At the r2SCAN level, monoclinic BiIn3S6 (010) in P2_1/m (5.8 Å slab) shows a conduction band minimum below the vacuum level of 4.81 eV. According to LDA, half-Heusler NaCdAs (110) (18.4 Å slab) has a conduction band minimum below the vacuum level of 3.60 eV. At the MS0 level, tetragonal LiAgSO4 (100) in I-4 (7.6 Å slab) shows a conduction band minimum below the vacuum level of 3.55 eV. According to r2SCAN, the (100) surface of CsK2OsO4 in I-4m2 (6.4 Å film) has a conduction band minimum below the vacuum level of 2.36 eV. According to mTASK, monoclinic Cs2In2As2O (010) in C2/m (10.8 Å slab) has a conduction band minimum below the vacuum level of 1.59 eV. According to sX-LDA, tetragonal In2AsBi (110) in I-42d (4.6 Å slab) has a conduction band minimum below the vacuum level of 3.70 eV. According to r2SCAN, rhombohedral Ti2Ru3Sb2 (11-20) in R3m (10.9 Å slab) has a conduction band minimum below the vacuum level of 4.01 eV. According to LDA, a nanosheet of triclinic CuC4NH3I in P-1 (2 monolayers) has a conduction band minimum below the vacuum level of 3.83 eV. At the r2SCAN level, cubic SrLaAuGe (110) in F-43m (5.3 Å slab) shows a conduction band minimum below the vacuum level of 2.50 eV. At the HSE06 level, a substitutional Bi impurity at the Se site in a sheet of MgPSe3 (substitution level 1/24) (remark: doubtful) shows a conduction band minimum below the vacuum level of 4.59 eV. According to vdW-DF2, monoclinic InGa2AlO6 (001) in C2/c (10.4 Å slab) has a conduction band minimum below the vacuum level of 5.55 eV. According to HSE06, the (010) surface of Rb2SrSn2Se4 in C2/m (4.2 Å film) has a conduction band minimum below the vacuum level of 3.03 eV. According to r2SCAN, hexagonal InAl2P2As (10-10) in P6_3mc (10.4 Å slab) has a conduction band minimum below the vacuum level of 3.84 eV. At the LAK level, the (11-20) surface of CdAlAsSe in R3m (4.1 Å film) shows a conduction band minimum below the vacuum level of 3.35 eV. At the r²SCAN+rVV10 level, a nanosheet of monoclinic hafnium pentatelluride (HfTe5) in Cm (3 monolayers) (remark: doubtful) shows a conduction band minimum below the vacuum level of 4.38 eV. According to TASK, a nanosheet of monoclinic SnHfSe3 in P2_1/m (2 monolayers) has a conduction band minimum below the vacuum level of 4.37 eV.